Simulation summary

PET-OMat-S (machine-learned potential) predicts that a two-dimensional (2D) nanosheet of beta-gallium(II) sulfide (1 layer) (remark: doubtful: it includes the strain energy of another functional's geometry) has an energy of formation of -0.6 eV/atom.
PBE gives PdIr<sub>3</sub> [Pm-3m] an energy of formation of 0.2 eV/atom.
PBEsol predicts that Al<sub>6</sub>CuPt<sub>2</sub> [P-3m1] (remark: doubtful: it includes the strain energy of another functional's geometry) has an energy of formation of -0.6 eV/atom.
PBE gives AlCoAg [I4mm] (remark: doubtful: it includes the strain energy of another functional's geometry) an energy of formation of 0.0 eV/atom.
PET-OMAD-S+D3(BJ) (machine-learned potential) gives Ga<sub>6</sub>InAlSb<sub>8</sub> [F-43m] an energy of formation of 0.0 eV/atom.
PBE+D3(BJ) gives CdZnTe2 [I-42d] an energy of formation of -0.4 eV/atom.
PBEsol+D3(BJ) predicts that a two-dimensional (2D) nanosheet of ordered Sb<sub>2</sub>Se<sub>1.5</sub>S<sub>1.5</sub> [P2/m] (1 layer) (remark: doubtful: it includes the strain energy of another functional's geometry) has an energy of formation of -0.2 eV/atom.
PBE gives TaCu<sub>3</sub>SeS<sub>3</sub> [R3m] an energy of formation of -0.6 eV/atom.